Relaxed structures from a DFT study of Si on C's site at the 90° Shockley partial in C (Fd-3m)

They can include metastable forms and reference structures, such as a clean host or a free molecule. Learned potentials proposed many of the starting structures, and made any amorphous part.

The defect in the dipole's cell (C575Si, charge -1, net moment 1 μB), relaxed in r2SCAN:
576
Lattice="12.3639 -12.4029 0.0097 13.8274 12.4029 -0.0127 0 0 10.0687" pbc="T T T"
C 12.931 -10.57 0.014
C 14.341 -10.037 0.017
C 9.913 -8.521 0.008
C 14.279 -8.493 0.012
C 11.363 -7.992 0.011
C 15.703 -7.961 0.009
C 11.34 -6.438 0.009
C 15.688 -6.435 0.008
C 12.798 -5.925 0.009
C 12.816 -4.38 0.008
C 17.144 -4.411 0.007
C 14.281 -3.874 0.006
C 18.591 -3.927 0.018
C 5.402 -3.843 0.003
C 9.896 -3.839 0.005
C 18.624 -2.399 0.027
C 9.96 -2.287 0.008
C 14.348 -2.332 0.004
C 2.362 -1.814 0.015
C 11.475 -1.789 0.007
C 2.199 -0.247 0.032
C 11.633 -0.244 0.017
C 0.711 0.262 0.015
C 4.984 0.318 0.046
C 13.116 0.26 0.003
C 13.258 1.806 0.005
C 4.838 1.893 0.007
C 9.004 1.929 0.018
C 19.202 2.22 0.022
C 14.744 2.314 0
C 10.437 2.376 0.006
C 19.256 3.823 0.016
C 10.491 3.901 0.005
C 14.819 3.859 0.002
C 11.938 4.395 0.003
C 16.302 4.366 0.002
C 20.745 4.402 -0.007
C 7.64 5.946 -0.002
C 11.958 5.926 0.002
C 16.321 5.923 0.001
C 9.081 6.436 0.011
C 13.404 6.439 0
C 17.789 6.447 0.003
C 9.076 7.945 0.024
C 13.386 7.98 -0.002
C 17.769 8.012 -0.002
C 10.502 8.46 -0.003
C 14.824 8.505 -0.002
C 14.759 10.051 -0.003
C 20.071 -1.938 0.113
C 8.781 0.446 0.173
C 20.388 -0.457 0.405
C 7.279 0.458 0.842
C 21.904 -0.444 1.083
C 6.951 1.944 1.139
C 7.662 -3.81 1.234
C 7.676 -2.232 1.204
C 9.264 -1.739 1.249
C 18.066 -0.343 1.233
C 15.289 0.239 1.24
C 24.743 0.236 1.246
C 8.332 2.474 1.248
C 5.484 4.459 1.231
C 10.761 -10.595 1.269
C 12.182 -10.055 1.273
C 12.108 -8.506 1.271
C 16.427 -8.47 1.262
C 9.154 -7.993 1.27
C 13.545 -7.982 1.27
C 9.141 -6.43 1.265
C 13.524 -6.441 1.268
C 17.842 -6.439 1.255
C 19.285 -5.956 1.265
C 6.175 -5.925 1.27
C 10.606 -5.915 1.268
C 14.969 -5.926 1.266
C 19.289 -4.457 1.277
C 10.62 -4.36 1.267
C 14.987 -4.393 1.265
C 6.169 -4.341 1.26
C 20.721 -3.968 1.313
C 12.101 -3.858 1.267
C 16.437 -3.897 1.264
C 16.493 -2.363 1.261
C 3.132 -2.32 1.275
C 12.169 -2.313 1.268
C 17.938 -1.89 1.268
C 22.115 -1.943 1.26
C 4.592 -1.759 1.283
C 13.656 -1.809 1.263
C 13.797 -0.264 1.256
C 4.439 -0.198 1.343
C 9.522 -0.189 1.311
C 2.895 0.293 1.304
C 10.978 0.283 1.283
C 19.739 1.626 1.34
C 11.108 1.832 1.269
C 15.445 1.784 1.255
C 2.718 1.855 1.269
Si 21.472 2.176 1.263
C 12.571 2.33 1.265
C 16.965 2.277 1.256
C 4.105 2.404 1.26
C 17.028 3.837 1.26
C 12.641 3.871 1.262
C 8.351 3.96 1.258
C 21.481 3.969 1.258
C 18.521 4.345 1.274
C 9.789 4.425 1.262
C 14.106 4.38 1.261
C 9.802 5.935 1.267
C 14.129 5.925 1.26
C 18.531 5.929 1.264
C 11.239 6.439 1.262
C 15.588 6.442 1.259
C 11.226 7.964 1.261
C 15.568 7.995 1.258
C 12.651 8.489 1.257
C 17.022 8.529 1.258
C 12.594 10.027 1.251
C 14.005 10.564 1.254
C 13.858 12.134 1.254
C 20.716 -2.472 1.35
C 19.49 0.123 1.461
C 7.377 -0.158 2.317
C 6.21 2.47 2.435
C 12.934 -10.57 2.533
C 14.343 -10.035 2.534
C 9.91 -8.524 2.532
C 14.279 -8.494 2.529
C 11.362 -7.993 2.529
C 15.702 -7.968 2.525
C 6.91 -6.439 2.542
C 11.339 -6.439 2.527
C 15.686 -6.442 2.524
C 8.392 -5.913 2.524
C 12.798 -5.926 2.526
C 17.123 -5.939 2.518
C 12.816 -4.381 2.525
C 17.134 -4.429 2.523
C 8.397 -4.334 2.513
C 18.573 -3.964 2.528
C 14.28 -3.875 2.524
C 5.433 -3.813 2.524
C 9.891 -3.833 2.526
C 18.587 -2.481 2.538
C 22.826 -2.408 2.527
C 9.944 -2.277 2.531
C 14.347 -2.334 2.521
C 5.392 -2.218 2.515
C 2.354 -1.817 2.529
C 11.469 -1.785 2.532
C 15.808 -1.837 2.518
C 7.024 -1.697 2.451
C 15.934 -0.289 2.505
C 24.051 -0.307 2.489
C 2.193 -0.247 2.538
C 11.626 -0.243 2.546
C 17.384 0.181 2.48
C 22.533 0.177 2.481
C 0.715 0.262 2.522
C 13.119 0.261 2.53
C 13.261 1.806 2.523
C 4.813 1.942 2.526
C 8.972 1.878 2.517
C 14.747 2.312 2.519
C 23.837 2.315 2.539
C 10.422 2.354 2.524
C 19.251 3.819 2.549
C 10.483 3.891 2.521
C 14.821 3.859 2.519
C 6.205 3.966 2.472
C 11.934 4.389 2.52
C 16.304 4.366 2.519
C 20.745 4.395 2.535
C 7.636 4.454 2.509
C 11.956 5.922 2.519
C 16.323 5.926 2.518
C 7.64 5.953 2.52
C 9.083 6.436 2.53
C 13.402 6.437 2.518
C 17.796 6.453 2.52
C 9.079 7.941 2.545
C 13.384 7.978 2.516
C 17.78 8.029 2.515
C 10.501 8.466 2.524
C 14.822 8.503 2.515
C 14.756 10.049 2.513
C 11.856 10.539 2.509
C 19.97 -1.949 2.648
C 8.828 0.318 2.553
C 17.629 1.739 2.552
C 22.444 1.711 2.64
C 19.188 2.223 2.595
C 5.034 0.446 2.698
C 19.634 -0.466 2.944
C 6.526 0.453 3.376
C 18.134 -0.452 3.616
C 21.949 -0.336 3.749
C 6.855 1.933 3.67
C 10.774 -10.588 3.796
C 12.19 -10.054 3.798
C 12.111 -8.506 3.79
C 16.426 -8.464 3.788
C 9.16 -8.006 3.789
C 13.546 -7.982 3.788
C 9.136 -6.439 3.783
C 13.524 -6.441 3.786
C 17.844 -6.439 3.775
C 19.286 -5.95 3.788
C 6.174 -5.923 3.792
C 10.605 -5.921 3.784
C 14.968 -5.928 3.783
C 10.619 -4.364 3.783
C 14.985 -4.398 3.783
C 19.29 -4.448 3.797
C 6.168 -4.343 3.783
C 20.724 -3.96 3.819
C 12.102 -3.86 3.784
C 16.432 -3.905 3.781
C 7.658 -3.81 3.771
C 16.483 -2.381 3.78
C 3.122 -2.329 3.781
C 12.172 -2.316 3.785
C 7.669 -2.228 3.752
C 17.916 -1.935 3.77
C 22.09 -1.903 3.783
C 4.56 -1.76 3.779
C 13.659 -1.809 3.781
C 9.225 -1.739 3.81
C 13.8 -0.264 3.784
C 4.291 -0.191 3.841
C 15.281 0.24 3.771
C 24.746 0.242 3.758
C 2.846 0.287 3.807
C 10.929 0.29 3.818
C 11.099 1.832 3.788
C 15.436 1.788 3.784
C 2.714 1.859 3.787
C 12.569 2.328 3.781
C 16.943 2.287 3.785
C 21.599 2.285 3.831
C 4.105 2.419 3.786
C 8.297 2.394 3.758
C 17.022 3.843 3.782
C 8.333 3.923 3.767
C 12.641 3.871 3.779
C 21.527 3.856 3.786
C 9.78 4.407 3.778
C 14.107 4.379 3.778
C 18.52 4.351 3.792
C 5.487 4.455 3.752
C 9.796 5.926 3.784
C 14.128 5.923 3.776
C 18.53 5.932 3.783
C 11.238 6.432 3.778
C 15.588 6.44 3.776
C 11.226 7.957 3.776
C 15.567 7.992 3.773
C 12.651 8.489 3.774
C 17.018 8.524 3.773
C 12.595 10.03 3.77
C 14.008 10.565 3.771
C 13.865 12.135 3.763
C 20.713 -2.456 3.853
C 9.375 -0.195 3.857
C 20.121 1.717 3.864
C 20.492 0.172 3.984
C 6.433 -0.177 4.831
C 9.913 -8.522 5.049
C 14.281 -8.492 5.047
C 11.364 -7.992 5.048
C 15.704 -7.96 5.044
C 6.919 -6.457 5.047
C 11.339 -6.44 5.045
C 15.689 -6.435 5.042
C 8.393 -5.924 5.039
C 12.798 -5.925 5.044
C 17.13 -5.929 5.036
C 12.816 -4.38 5.043
C 17.144 -4.41 5.041
C 8.4 -4.347 5.028
C 14.281 -3.874 5.041
C 5.402 -3.842 5.039
C 9.895 -3.841 5.04
C 22.825 -2.426 5.035
C 5.344 -2.289 5.029
C 9.96 -2.288 5.043
C 14.349 -2.332 5.04
C 11.475 -1.79 5.041
C 15.82 -1.836 5.033
C 6.799 -1.722 4.963
C 15.988 -0.294 5.003
C 24.089 -0.29 5.016
C 17.543 0.192 4.964
C 22.638 0.185 4.987
C 13.115 0.26 5.038
C 17.691 1.738 5.012
C 13.257 1.806 5.041
C 4.839 1.893 5.041
C 14.743 2.314 5.038
C 23.815 2.329 5.045
C 10.436 2.376 5.041
C 6.213 2.45 4.967
C 19.267 3.816 5.049
C 10.49 3.901 5.039
C 14.819 3.859 5.038
C 6.201 3.956 5.001
C 7.635 4.444 5.023
C 11.937 4.395 5.037
C 16.303 4.366 5.038
C 20.755 4.356 5.041
C 7.64 5.946 5.032
C 11.958 5.925 5.037
C 16.321 5.923 5.037
C 9.081 6.435 5.045
C 13.404 6.44 5.035
C 17.79 6.446 5.038
C 13.385 7.98 5.033
C 17.77 8.012 5.033
C 10.503 8.459 5.032
C 14.823 8.505 5.033
C 14.759 10.051 5.032
C 11.856 10.539 5.024
C 12.936 -10.568 5.054
C 14.345 -10.036 5.054
C 18.591 -3.926 5.053
C 18.626 -2.398 5.062
C 20.07 -1.937 5.15
C 2.363 -1.814 5.05
C 2.2 -0.247 5.068
C 11.632 -0.244 5.052
C 0.714 0.263 5.051
C 4.985 0.318 5.081
C 22.366 1.763 5.065
C 9.003 1.929 5.052
C 19.252 2.228 5.07
C 9.076 7.944 5.058
C 8.781 0.446 5.208
C 20.399 -0.458 5.443
C 7.279 0.458 5.876
C 21.896 -0.452 6.124
C 7.676 -2.233 6.238
C 6.951 1.944 6.173
C 10.756 -10.587 6.305
C 12.183 -10.052 6.307
C 12.111 -8.505 6.305
C 16.429 -8.469 6.296
C 9.148 -8.025 6.305
C 13.547 -7.981 6.304
C 9.128 -6.448 6.3
C 13.525 -6.44 6.302
C 17.843 -6.439 6.289
C 19.285 -5.957 6.3
C 6.179 -5.935 6.304
C 10.601 -5.925 6.303
C 14.97 -5.925 6.3
C 19.29 -4.457 6.311
C 10.616 -4.365 6.302
C 14.989 -4.391 6.3
C 6.171 -4.344 6.294
C 20.72 -3.97 6.347
C 12.1 -3.861 6.302
C 16.441 -3.894 6.299
C 7.662 -3.812 6.269
C 16.499 -2.357 6.296
C 3.132 -2.32 6.309
C 12.168 -2.315 6.303
C 17.95 -1.882 6.303
C 22.115 -1.949 6.294
C 4.592 -1.758 6.317
C 13.657 -1.809 6.297
C 9.263 -1.74 6.284
C 13.797 -0.264 6.29
C 18.092 -0.321 6.267
C 9.521 -0.19 6.345
C 15.291 0.24 6.274
C 24.743 0.243 6.282
C 2.897 0.293 6.338
C 10.977 0.283 6.317
C 11.107 1.832 6.303
C 15.448 1.783 6.289
C 2.722 1.856 6.303
C 21.539 2.22 6.304
C 12.57 2.33 6.3
C 16.976 2.277 6.29
C 4.107 2.404 6.294
C 8.332 2.474 6.283
C 17.033 3.836 6.294
C 21.493 3.822 6.296
C 12.641 3.871 6.297
C 8.351 3.959 6.292
C 18.529 4.34 6.308
C 9.789 4.425 6.297
C 14.106 4.38 6.295
C 5.485 4.459 6.265
C 9.802 5.935 6.302
C 14.128 5.925 6.294
C 18.535 5.925 6.298
C 11.24 6.438 6.296
C 15.588 6.442 6.293
C 11.226 7.963 6.295
C 15.568 7.995 6.292
C 12.651 8.49 6.291
C 17.022 8.529 6.292
C 12.592 10.031 6.285
C 14.004 10.566 6.288
C 13.858 12.136 6.288
C 20.715 -2.475 6.384
C 4.44 -0.198 6.377
C 19.897 1.696 6.368
C 19.546 0.156 6.501
C 7.376 -0.158 7.351
C 8.396 -4.337 7.545
C 5.392 -2.217 7.548
C 7.023 -1.696 7.485
C 15.94 -0.287 7.536
C 24.041 -0.297 7.513
C 17.397 0.187 7.508
C 22.488 0.192 7.47
C 22.334 1.761 7.517
C 23.806 2.319 7.54
C 6.211 2.47 7.47
C 6.206 3.966 7.507
C 7.636 4.454 7.543
C 13.384 7.978 7.549
C 17.78 8.028 7.548
C 14.821 8.503 7.549
C 14.756 10.049 7.546
C 11.851 10.542 7.54
C 12.939 -10.568 7.562
C 14.346 -10.034 7.566
C 9.908 -8.527 7.56
C 14.281 -8.493 7.563
C 11.363 -7.995 7.561
C 15.704 -7.967 7.559
C 6.918 -6.458 7.561
C 11.338 -6.442 7.56
C 15.687 -6.442 7.558
C 8.391 -5.92 7.554
C 12.797 -5.926 7.56
C 17.124 -5.938 7.552
C 12.816 -4.382 7.559
C 17.135 -4.428 7.557
C 18.574 -3.963 7.562
C 14.281 -3.874 7.557
C 5.433 -3.813 7.556
C 9.889 -3.835 7.56
C 18.59 -2.478 7.571
C 22.825 -2.412 7.558
C 9.943 -2.278 7.565
C 14.348 -2.333 7.555
C 2.355 -1.816 7.562
C 11.468 -1.786 7.566
C 15.812 -1.835 7.551
C 2.194 -0.246 7.571
C 11.625 -0.243 7.58
C 0.718 0.263 7.554
C 8.828 0.318 7.587
C 13.119 0.261 7.564
C 17.653 1.738 7.57
C 13.26 1.806 7.556
C 4.814 1.943 7.56
C 8.972 1.878 7.551
C 19.245 2.233 7.615
C 14.747 2.312 7.55
C 10.422 2.354 7.559
C 19.263 3.815 7.586
C 10.482 3.891 7.556
C 14.821 3.859 7.552
C 11.934 4.388 7.555
C 16.306 4.366 7.552
C 20.755 4.352 7.558
C 11.956 5.922 7.554
C 16.324 5.926 7.551
C 7.64 5.953 7.554
C 9.083 6.435 7.565
C 13.402 6.437 7.552
C 17.797 6.452 7.553
C 9.079 7.94 7.579
C 10.501 8.464 7.557
C 19.972 -1.948 7.681
C 5.034 0.446 7.732
C 19.643 -0.462 7.977
C 6.526 0.453 8.411
C 18.136 -0.45 8.646
C 6.855 1.933 8.705
C 10.773 -10.589 8.806
C 12.19 -10.054 8.813
C 12.11 -8.506 8.82
C 16.426 -8.464 8.823
C 9.16 -8.007 8.819
C 13.546 -7.982 8.821
C 9.136 -6.439 8.815
C 13.524 -6.441 8.819
C 17.844 -6.439 8.809
C 19.286 -5.95 8.822
C 6.174 -5.922 8.814
C 10.605 -5.921 8.817
C 14.968 -5.928 8.817
C 10.619 -4.364 8.817
C 14.986 -4.398 8.817
C 19.29 -4.448 8.83
C 6.168 -4.342 8.809
C 12.102 -3.86 8.817
C 16.432 -3.904 8.815
C 7.658 -3.81 8.802
C 16.483 -2.38 8.813
C 3.122 -2.329 8.815
C 12.172 -2.316 8.818
C 7.669 -2.228 8.785
C 17.918 -1.933 8.802
C 22.089 -1.905 8.807
C 4.56 -1.76 8.813
C 13.659 -1.809 8.814
C 9.225 -1.739 8.843
C 13.8 -0.264 8.816
C 21.945 -0.341 8.76
C 15.282 0.24 8.801
C 24.746 0.24 8.782
C 2.846 0.287 8.84
C 11.099 1.832 8.822
C 15.438 1.788 8.81
C 2.714 1.859 8.82
C 12.57 2.328 8.815
C 16.946 2.286 8.806
C 21.599 2.284 8.787
C 4.105 2.419 8.821
C 8.297 2.394 8.793
C 17.023 3.842 8.812
C 8.333 3.923 8.802
C 12.641 3.871 8.813
C 21.528 3.856 8.811
C 9.78 4.407 8.813
C 14.107 4.379 8.811
C 18.52 4.352 8.824
C 5.487 4.455 8.786
C 9.796 5.926 8.818
C 14.129 5.923 8.81
C 18.53 5.932 8.814
C 11.238 6.432 8.812
C 15.588 6.44 8.809
C 11.226 7.957 8.81
C 15.567 7.992 8.807
C 12.651 8.488 8.806
C 17.018 8.524 8.806
C 12.595 10.029 8.801
C 14.008 10.565 8.803
C 13.866 12.134 8.791
C 20.724 -3.961 8.853
C 20.713 -2.458 8.885
C 4.291 -0.191 8.875
C 9.375 -0.195 8.891
C 10.929 0.29 8.852
C 20.121 1.718 8.884
C 20.492 0.171 9.02
C 6.433 -0.177 9.865
C 22.468 1.699 9.947
C 6.799 -1.723 9.997
C 15.984 -0.295 10.035
C 24.1 -0.307 10.038
C 17.53 0.187 9.995
C 22.664 0.159 9.977
C 17.669 1.738 10.032
C 23.845 2.32 10.046
C 6.212 2.45 10.002
C 6.201 3.956 10.035
C 6.91 -6.436 10.065
C 8.394 -5.915 10.069
C 17.129 -5.929 10.07
C 8.401 -4.343 10.061
C 22.826 -2.424 10.067
C 5.345 -2.289 10.062
C 15.817 -1.837 10.066
C 7.635 4.444 10.058
C 11.861 10.533 10.055
